DFT results

[r2SCAN+rVV10] 4H-SiC(0001), with one OH on each top Si atom, band of the O-H stretch of hydrogen-bonded OH bonded to Si (one mode per cell) at the reacting site after the step O-H* + SiMe3(NMe2) → O-SiMe3* + HNMe2, 1.0 nm² cell (remark: an idealized termination; the product may have lower forms; rough for a hydrogen-bonded group): anharmonic vibrational frequency in the Morse approximation = 3544 cm-1
[ωB97M-V//r2SCAN+rVV10] trimethyl(pyrrolidino)silane adsorbed on amorphous Al2O3 with 7.2 OH per nm², molecular adsorption, coverage 0.90 nm⁻² (remark: not checked against measurements; one small patch, and a learned potential made the glass; the surface is metastable, as it has a lower form; a bond of the surface opens): E_ads (negative for stable adsorption) = -1.36 eV
[PBEsol + dilute-defect thermodynamics] Ru2Al3 (I4/mmm), Al vacancy, site of multiplicity 4 and symmetry 4mm (remark: the same calculation in r2SCAN missed its lab check on diffusion in compounds; uses lower magnetic states in which it wasn't relaxed): E_f^eff (300 °C, stoichiometric) = 2.23 eV, apparent defect formation energy at 300 °C, 0.2 at.% excess Al = 2.97 eV, apparent defect formation energy at 300 °C, 0.2 at.% excess Ru = 1.50 eV
[RPBE on rescaled r2SCAN geometries] Mo (Im-3m, No. 229), freestanding 3 nm thick membrane with (100) surface orientation, made, number of atomic layers N = 19 (remark: this method missed its lab check on elements' work functions): WF = 3.64 eV
[r2SCAN+rVV10] initially bare amorphous HfO2, after adsorbing 0.8 HBr per nm², 1.20 nm² cell (remark: one patch of a glass that a learned potential made): Bader charge state (average net charge) of newly added H attached to 1 O = 0.61 e, average H–O distance for added H with 1 bonded O neighbours = 0.962 angstrom
[PBE0-D3(BJ)] the gas-phase reaction HfF4(NHMe2) → HfF4 + HNMe2 (remark: not checked against measurements): DH_298 (bond dissociation enthalpy) = 108.5 kJ mol⁻¹, entropy change of the reaction at 298 K and 1 bar = 154 J/(mol K)
[r2SCAN+rVV10] adsorbate-free Si(001)-(2×1), reaction SiH2Br2(g) → SiH2Br* + Br* (dissociative adsorption; the two halves go to the two atoms of one dimer) at whichever two nearby dimer atoms give the lowest path (bare Si and bare Si), in-plane supercell area 2.36 nm²: transition-state interatomic distance of the Si–Si bond made in the reaction = 2.99 angstrom, TS distance between the Br and Si atoms that become bonded = 2.51 angstrom, TS bond length of the Si–Br bond that is cleaved = 2.33 angstrom, lower limit of the transition-state imaginary frequency = 48 cm-1
[r2SCAN] V_O defect in the interface region of a-SiO2 on a-InGaZnO4, interface model 2, 2.1 Å from interface 2 on the amorphous InGaZnO4 side (remark: one site in one model; shallow levels aren't counted; a lower structure may be missing): q for E_VBM ≤ EF ≤ E_CBM in a-InGaZnO4 = 2 e
[HSE06-D3(BJ)//r2SCAN+rVV10] α-cristobalite SiO2(101) with 4.9 single silanols per nm², etch step (*O)3SiF + H2O(g) + H2O(g) → (*O)2SiF(OH) + *OH + H2O(g) (H2O breaking the Si-O back bond, with a second H2O as the proton's relay), 1.63 nm² cell (remark: not checked against measurements): E_coads (both molecules before reaction, negative when bound) = -1.13 eV, E(separated products) − E(separated reactants) = 0.36 eV, energy of the separated products relative to the separated reactants for the best site found = -0.07 eV, reaction energy before product desorption (relative to isolated reactants) = -0.05 eV
[r2SCAN] amorphous mixed oxide of indium, gallium and zinc in the atomic proportions 2:1:1, O atom (bonded to 4 In; 3.96 Å from the defect) at interstitial H (charge +1; as a hydroxyl; nearest metals Zn at 2.5 Å, In at 2.5 Å, In at 2.6 Å, Ga at 2.7 Å and In at 3.1 Å) (remark: not checked against measurements; a learned potential made the glass; without the cell's charged background, about 0.2 eV higher per unit of positive charge; with the core hole its sign may differ): initial-state O 1s core-level binding energy shift relative to the O average in the defect-free film = 0.50 eV, initial-state O 1s core-level shift (CLS) from the same atom's binding energy in the pristine structure = 0.17 eV
[LAK ΔSCF on r2SCAN geometries] InGaZnO4 in the amorphous phase, O atom (of a hydroxyl; neighbours Zn at 1.97 Å (which has 4 O), Zn at 2.15 Å (5 O), Ga at 2.18 Å (6 O); H at 0.983 Å; 0.98 Å from the defect) at interstitial H (charge -1; as a hydroxyl; nearest metals Zn at 2.5 Å, Ga at 2.6 Å, Ga at 2.6 Å, Zn at 2.7 Å and In at 3.0 Å) (remark: a learned potential made the glass; it may ionize in a larger cell; metals trap two of the electrons, and in HSE06 such forms are almost never as stable as charge +1; includes a lasting rearrangement of the glass; without the cell's charged background, about 0.2 eV higher per unit of positive charge): O 1s chemical shift in binding energy, referenced to the average of all O sites in the defect-free film = 1.03 eV
[HSE06] m-ZrO2, hydrogen interstitial (H(i)), charge 0, spin 1/2, about C1 symmetry, nucleus: O with 4 Zr at 2.15 to 2.29 Å, 2.15 Å from the atom with the most spin (remark: this charge is never the stable one): principal component of A(¹⁷O) with the smallest absolute value = 6.10 MHz, intermediate-magnitude principal value of the ¹⁷O hyperfine tensor = 8.37 MHz, largest-magnitude principal value of the ¹⁷O hyperfine tensor = -12.4 MHz, core spin-polarisation contribution to A_iso(¹⁷O) = 3.22 MHz
[LDA] Be-alloyed rock-salt MgO containing 1 Be in place of Mg per 16 formula units, relaxed to zero stress, R3m symmetry, referred to the pseudocubic cell with a ≤ b ≤ c (remark: the same calculation in PBEsol on the r2SCAN+rVV10 structure missed its lab check): ion-clamped dielectric constant in the a direction = 3.13, ion-clamped dielectric constant along b = 3.13, ε^∞_cc = 3.13
[LAK + Landauer transport] the antiphase boundary on (0 0 1) with displacement vector 1/2[1 0 0] in fluorite PtAl2 (remark: the same calculation in r2SCAN missed its lab check on pure metals' clean boundaries): AR = 0.506 fΩ m², average reflection probability R = 32.0 %, Landauer conductance per unit cross-sectional area = 0.6317 ×10¹⁵ S/m²
[HSE06] In_Sn defect in a free-standing 1T-SnS2 monolayer (remark: not checked against measurements): E_form of the neutral defect relative to elemental solid In and α-Sn = 1.13 eV
[rev-vdW-DF2] atomic hydrogen bound to Rh(111) in the presence of 1.3 preadsorbed acac ligands per nm², 1.57 nm² cell, acac: acetylacetonate: net QTAIM charge on the adsorbate = -0.17 e, work function shift upon adsorption = 0.00 eV, upper end of the adsorbate's harmonic vibrational spectrum = 1086 cm-1
[r2SCAN+rVV10] 2H-MoSe2 (P63/mmc), interstitial F: Bader charge of the F atom in charge state -1 = -0.74 e
[r2SCAN] F_i defect in amorphous In-Zn oxide, cation ratio In:Zn = 1:5, site occupied as fluoride at defect charge -1, F lying 2.10 Å from one Zn and 2.21 and 2.28 Å from two In cations, electron chemical potential at the CBM, ½F2 reference state (remark: a learned potential made the glass; not checked against measurements; one site in one model): ΔEf (charge -1) = -3.25 eV
[r2SCAN+rVV10] one Cu atom on a substrate-free 1T-TiS2 single layer with an isolated S vacancy in the upper atomic plane of S, in its adsorbed configuration, reached from the upper face (remark: this method missed its lab check): height relative to the layer mid-plane (negative below) = 1.16 angstrom
[r2SCAN+rVV10] wz-GaN:Zn,Nb with 33.3% Zn and 16.7% Nb as percentages of all cation sites, zero pressure, one Ga24Zn16Nb8N48 SQS: average Born dynamical charge of Ga transverse to the c axis = 2.81 e, mean transverse (Born) effective charge Z*T of Ga for displacement and polarization along c = 2.89 e, average Born dynamical charge of Nb transverse to the c axis = 4.13 e, mean transverse (Born) effective charge Z*T of Nb for displacement and polarization along c = 4.74 e, average Born dynamical charge of Zn transverse to the c axis = 1.94 e, mean transverse (Born) effective charge Z*T of Zn for displacement and polarization along c = 2.12 e
[rev-vdW-DF2 on r2SCAN+rVV10 geometries] non-crystalline SiCN hydrogenated to 39 at.% H (cell formula Si36N22C28H54), reaction Si-CH3 + CH3OH → Si-OCH3 + CH4 of one molecule with one Si-CH3 bond, scission of one 1.87 Å bond chosen for its low-lying transition state, with 2 N and 2 C around the attacked silicon and 3 H and 1 Si around the leaving carbon, whose other bonds lie 109°, 110° and 114° from it (remark: not checked against measurements; the glass is a bond-switching model): pre-reactive complex energy relative to the separated reactants (free molecule and empty glass) = -0.33 eV
[r2SCAN] amorphous mixed oxide of indium, gallium and zinc in the atomic proportions 2:1:3, Zn atom (bonded to 5 O; 3.73 Å from the defect) at an O vacancy holding one H (charge -1; as H on metal; the missing O was bonded to 1 In, 2 Ga and 1 Zn; nearest metals Ga at 1.3 Å, In at 1.7 Å, Zn at 2.7 Å, Ga at 3.1 Å and Zn at 3.3 Å) (remark: not checked against measurements; a learned potential made the glass; metals trap two of the electrons, and in HSE06 such forms are almost never as stable as charge +1; without the cell's charged background, about 0.2 eV higher per unit of positive charge; with the core hole its sign may differ): initial-state Zn 1s core-level binding energy shift relative to the Zn average in the defect-free film = 0.05 eV, initial-state Zn 1s core-level shift (CLS) from the same atom's binding energy in the pristine structure = -0.01 eV
[rev-vdW-DF2] Ru(tmm)(CO)3 adsorbed on Ru(0001) precovered with 7.5 NH per nm², 1.59 nm² cell, tmm: trimethylenemethane: net QTAIM charge on the adsorbate = -1.40 e, work function shift upon adsorption = 0.39 eV, upper end of the adsorbate's harmonic vibrational spectrum = 3118 cm-1
[r2SCAN] AlRh (Pm-3m, No. 221), Pt substituting for Rh at the (110) antiphase boundary, 1/2[1-11] shift, after a sideways translation away from the ideal geometry: net atomic charge of Pt from Bader analysis, site nearest the fault plane = -2.36 e, distance between platinum and its closest atom, for Pt on the site nearest the fault plane = 2.567 angstrom, net atomic charge of Pt from Bader analysis, far from the fault = -2.41 e, shortest bond length of Pt in the bulk-like region away from the fault = 2.616 angstrom, relaxation volume far from the fault = 2.2 Å³